Calculated properties

amorphous Si3N4 with 4.3 NH2 and 4.3 NH per nm², full inhibitor layer of hexanethiol (bound by HexSH → C6H13S* + H*, opening a bond of the surface), 1.16 nm² cell, 2.6 molecules per nm² / r²SCAN+rVV10 (remark: one patch of a glass that a learned potential made; sensitive to the site; the slab has a lower form; this layer may not form) / diameter of the largest hole left once the weakest-bound molecule is removed 3.1 angstrom / fractional surface coverage by the molecules' van der Waals spheres 0.83 / largest pinhole diameter 3.3 angstrom / average height of each molecule's highest atom above the surface 6.6 angstrom
Ge (space group Fd-3m), ordered alloy with Si on 1 of 2 Ge sites, neutral GeSi cell of symmetry F-43m, in shear on (111) along [11-2], other stresses relaxed / PBEsol (remark: not checked against measurements; earlier instabilities weren't tested) / ideal shear strength (ISS) taken as the first peak in true stress 5.96 GPa / critical engineering shear strain at the stress peak 29.8 % / Δτ_ideal/τ_ideal(pure host) 26.0 %
amorphous InGaZnO_x (In/Ga/Zn molar ratio 1/2/1), O atom (bonded to 1 In, 1 Ga and 1 Zn at 1.85 to 2.09 Å), quenched sample no. 2, free of defects / LAK on r²SCAN geometries (remark: such values missed their lab check; a learned potential made the glass) / nuclear quadrupole coupling constant C_Q of ¹⁷O 4.67 MHz
gaseous LaCp2, name: bis(cyclopentadienyl)lanthanum / ωB97M-V//ωB97X-D3(BJ) / change in cation energy upon geometry optimization from the neutral structure -0.02 eV
TMG on clean Al(111), molecularly adsorbed at 0.91 per nm² / r²SCAN+rVV10 (remark: at best metastable, as a reacted form is lower in r2SCAN+rVV10) / slab deformation energy 0.00 eV / ΔE_def of the adsorbate 0.48 eV / interaction energy of the deformed adsorbate and surface -1.06 eV / E_c^nl contribution to E_ads -0.35 eV
the gas-phase ion-pair formation e⁻ + AsMe2(iPr) → AsMe2⁻ + iPr⁺ + e⁻ / CCSD(T)//ωB97X-D3(BJ) (remark: not checked against measurements) / thermochemical reaction threshold ΔE(0 K) 9.30 eV
ordered PbZr0.5Ti0.5O3 (space group R3m), As-for-Zr substitution / DD-RSH-CAM (remark: this method missed its lab check) / charge-state transition level (+1/-1) referenced to the VBM 2.26 eV / charge-state transition level (+1/-1) under the CBM 2.13 eV
N2H4 adsorption complex on clean Ru(0001), molecularly adsorbed at 0.99 per nm² / r²SCAN+rVV10 (remark: this method missed its lab check) / E_ad (negative values indicate attraction to the surface) -1.90 eV